{"formula": "TaAs", "sg": "I4_1md, no. 109", "case": "freestanding 1.12 nm thick membrane with (112) surface orientation, made, 10 atomic layers thick, inequivalent surfaces, Ta termination on top", "xc": "RPBE on rescaled r2SCAN geometries", "remark": "not checked against measurements", "energy ΔE above the bulk crystalline phase (T = 0 K) [eV per atom]": 0.325, "excess energy normalized by the nominal surface area at 0 K [J/m^2]": 1.65}
{"formula": "NaPb3", "sg": "Pm-3m", "case": "r2SCAN structure", "xc": "r2SCAN+SOC + Boltzmann transport with a constant mean free path", "remark": "the same calculation in r2SCAN missed its lab check", "ordinary low-field Hall coefficient R_H at 295 K (negative for electrons) [×10⁻¹⁰ m³/C]": -2.99}
{"formula": "monoclinic HfO2", "case": "Mg–N defect pair (Mg_Hf–N_O), charge +2, at a 3-fold site of O, C1 symmetry, local vibrational mode: the 2nd highest of 2, an asymmetric O-N-O stretch", "xc": "PBEsol at r2SCAN's lattice", "remark": "its lab check passed, but had no case like this", "ν_harm [cm^-1]": 923}
{"formula": "a-InGaZnO4 (cooling rate 270 K/ps)", "case": "Ga atom (bonded to 4 O at 1.83 to 1.87 Å), melt-quench model no. 5, without defects", "xc": "r2SCAN with semicore states", "remark": "such values missed their lab check; a learned potential made the glass", "NQCC C_Q for Ga-71 [MHz]": -14.0}
{"formula": "chlorine-passivated silicon (110) surface", "case": "reaction GeH2(g) + Cl* → GeH2Cl* (insertion in a surface bond) at a surface Si atom, 1.25 nm² simulation cell", "xc": "r2SCAN+rVV10", "remark": "not checked against measurements; includes the strain of a crowded layer", "surface reaction barrier from the adsorbed reactant, E_act [eV]": 0.51, "ΔE‡ measured from the infinitely separated reactants [eV]": 0.05, "ΔE‡_rev [eV]": 0.33, "overall reaction barrier, maximum energy rise from any state to a subsequent state [eV]": 0.51}
{"formula": "reaction Ru(PhEt)(chd)* + O* → Ru(cyclo[C(CH2CH2)CHCHCHCHCH])(chd)* + OH* on Ru(10-15)", "case": "PhEt: ethylbenzene, chd: 1,3-cyclohexadiene", "xc": "rev-vdW-DF2", "remark": "this method puts whole depositions too far uphill; a bond is so stretched that an adsorbate may be little more than its pieces", "reaction energy for separately adsorbed reactants and products [eV]": 0.49}
{"formula": "calcium and zirconium co-doped GaN, hexagonal BN-like polymorph with planarity enforced, 4.17% and 4.17% of cation sites respectively", "case": "unstressed, disorder represented by a single Ga44Ca2Zr2N48 quasirandom cell", "xc": "PBEsol", "remark": "not checked against measurements", "total energy difference with respect to the wurtzite phase [meV per formula unit]": 387.2}
{"formula": "bare Mo(110)", "case": "ordered monolayer of the phosphonic acid C4H11O3P (R-PO(OH)2 → RPO3H* + ½ H2, R = butyl), 4.77 molecules per nm², 1 per cell", "xc": "r2SCAN+rVV10 on rev-vdW-DF2 geometries", "remark": "not checked against measurements", "SAM formation energy per molecule vs the unfunctionalized surface and gas-phase precursor (negative if exothermic) [eV]": -3.34, "substrate work function before coating [eV]": 4.76}
{"formula": "non-crystalline SiO2 with 4.1 surface OH per nm²", "case": "reaction O-H* + SiH2(NEt2)2 → O-SiH2(NEt2)* + HNEt2 (first ligand exchange), 1.45 nm² simulation cell", "xc": "rev-vdW-DF2//r2SCAN+rVV10", "remark": "not checked against measurements; one patch of a glass that a learned potential made; the by-product is still bonded", "reaction energy to the adsorbed product state, referenced to the separated reactants, before desorption [eV]": -1.05, "desorption energy of the volatile product [eV]": -0.05}
{"formula": "bare β-Si3N4(0001)", "case": "Ga atom (bonded to 3 N of the surface) of reacted GaMe3 (split into Ga (on N) and 3 × CH3 (on Si)), coverage 0.67 per nm²", "xc": "r2SCAN ΔSCF on r2SCAN+rVV10 geometries", "remark": "not checked against measurements; the surface is metastable, as it has a lower form; other products may be lower", "ΔBE(Ga 2p3/2) relative to Ga bonded to 3 C in GaMe3(g) [eV]": 0.78, "initial-state part of the Ga 2p3/2 shift (relative to Ga bonded to 3 C in gaseous GaMe3) [eV]": 2.32, "final-state (screening) part of the Ga 2p3/2 shift (relative to Ga bonded to 3 C in gaseous GaMe3) [eV]": -1.54}
{"formula": "complex formed between MoOF4 and Si(NH2)(OSiH3)3 in the gas phase before they react to yield MoO(NH2)F3 and SiF(OSiH3)3", "case": "singlet; second reactant: a molecular model of an amino group on oxide; surface modeled: silicon oxynitride", "xc": "r2SCAN-D4//ωB97X-D3(BJ)", "remark": "not checked against measurements", "298 K enthalpy referenced to the isolated reactants [kJ mol⁻¹]": -86.3}
{"formula": "an isolated pair of neutral Sn and Pt atoms", "case": "lowest electronic state found, positive if the Pt end is positive", "xc": "scalar-relativistic r2SCAN", "dipole moment at a separation of 0.4 Å [D]": 1.64, "dipole moment at a separation of 0.45 Å [D]": 0.40, "dipole moment at a separation of 0.5 Å [D]": -1.03, "dipole moment at a separation of 0.6 Å [D]": 0.84, "dipole moment at a separation of 0.7 Å [D]": -2.03, "dipole moment at a separation of 0.8 Å [D]": -1.93}
{"formula": "reaction H2SO4 + Ta(O)(OH)2(OTa(O)(OH)2) → Ta(O)(OH)2(OS(O)2(OH)) + Ta(O)(OH)3 in aqueous solution", "case": "solutes in molecular (undissociated) form, 1 M in pure water, implicit solvation only", "xc": "PBE0-D3(BJ)/SMD//B3LYP-D4", "remark": "checked against only a few measurements", "Gibbs free energy change for the reaction at 25 °C [kJ mol⁻¹]": -10.0}
{"formula": "gaseous CoO(OH)⁺", "case": "quartet, cation of: hydroxooxocobalt", "xc": "ωB97M-V//ωB97X-D3(BJ)", "remark": "a ground state's spin is unsure; spin-contaminated", "electronic energy of the sextet state with respect to the quartet state [eV]": 0.13}
{"formula": "Al(CH3)Cl2/Al3Ti(110) (Al-terminated)", "xc": "detailed balance with unit sticking on r2SCAN+rVV10//rev-vdW-DF2", "remark": "the same calculation in rev-vdW-DF2 missed its lab check on binding energies", "log10 k_des(200 °C) in s⁻¹": -2.3, "log10 k_des(300 °C) in s⁻¹": 1.0, "log10 k_des(400 °C) in s⁻¹": 3.3}
{"formula": "polar orthorhombic (Pca21) ZrO2 with Ca on 6.25% of the cation sites and W on 6.25% of the cation sites", "case": "stress-free, one quasi-random Zr28Ca2W2O64 cell", "xc": "r2SCAN", "remark": "not checked against measurements", "tr(ε_∞)/3": 5.07}
{"formula": "Si0.5Ge0.5(100)-(2×1), with one H on each dimer atom", "case": "band of the umbrella of CH3 bonded to N (mixed with the antisymmetric deformation of CH3 bonded to N; 7 modes per cell) at the reacting site after the step Si-H* + Hf(NMe2)4 → Si-Hf(NMe2)3* + HNMe2, 1.2 nm² cell", "xc": "PBEsol", "remark": "not checked against measurements; one random arrangement of the alloy; the product may have lower forms", "IR intensity per cell with the field normal to the surface [km/mol]": 7.7}
{"formula": "a-InGaZnO (In:Ga:Zn = 4:1:1)", "case": "O atom (bonded to 2 In and 2 Ga; 3.67 Å from the defect) at an O vacancy (charge 0; the missing O was bonded to 4 In; nearest metals In at 1.6 Å, In at 2.0 Å, In at 2.2 Å, In at 2.6 Å and Ga at 3.7 Å)", "xc": "r2SCAN", "remark": "not checked against measurements; a learned potential made the glass; it may ionize in a larger cell; with the core hole its sign may differ", "O 1s binding energy shift in the initial-state approximation, relative to the O mean in the pristine film [eV]": 0.28, "initial-state O 1s core-level binding energy shift relative to the same atom in the defect-free structure [eV]": 0.13}
{"formula": "gas-phase DEA channel LaCl2(NCO) + e⁻ → LaCl2⁻ + NCO", "xc": "CCSD(T)//ωB97X-D3(BJ)", "remark": "not checked against measurements", "0 K thermochemical threshold energy [eV]": 3.81}
{"formula": "added La atom in a-SiCN:H (H content 39 at.%)", "case": "net charge +1, mean of the cells", "xc": "PBEsol on r2SCAN geometries", "remark": "not checked against measurements; the glass is a bond-switching model; a lower path may be missing", "overall barrier to travel 10 Å from the most stable position [eV]": 3.85}
{"formula": "F-substituted GaN(0001) (8.6 OH replaced per nm², top Ga initially 75% OH-capped and 25% H2O-capped)", "case": "in-plane supercell area: 1.05 nm2", "xc": "r2SCAN+rVV10", "remark": "from a provisional projection; the polar slab has an unscreened field; the starting surface has a lower form", "mean F-Ga ICOHP for added F bonded to 1 Ga [eV]": -6.81, "avg. F-Ga bond order from ICOBI, added F on 1 Ga": 0.62}
{"formula": "reaction W((CH3)3CN)2* → W(CH3C(CH2)(CH3)N)((CH3)3CN)* + H* on Si-terminated tetragonal WSi2(112)", "xc": "optB88-vdW//rev-vdW-DF2", "remark": "the same calculation in rev-vdW-DF2 missed its lab check", "forward activation barrier from the adsorbed reactant [eV]": 1.71}
{"formula": "AlHMe2 adsorbed on bare TiN(100)", "case": "undissociated, 0.86 molecules/nm²", "xc": "rev-vdW-DF2", "shortest Al_ads–N_surf bond distance [Å]": 1.94}
{"formula": "interstitial O2 in amorphous In-Zn-O (In:Zn = 5:1)", "case": "at a site beside a void where it rests at charge 0 as a triplet O2 molecule, with O bonded to In at 2.65 Å, and O bonded to In at 2.54 Å", "xc": "HISS", "remark": "a learned potential made the glass; not checked against measurements, and a related check on crystals missed; one site in one model", "E_c − ε(0/-2) [eV]": 0.68, "E_c − ε(0/-1) [eV]": 1.30, "E_c − ε(-1/-2) [eV]": 0.07}